First-principles data

1. sodium iron trifluoride (NaFeF3) [Cmcm]: GGA-PBE formation enthalpy -2.3 eV atom⁻¹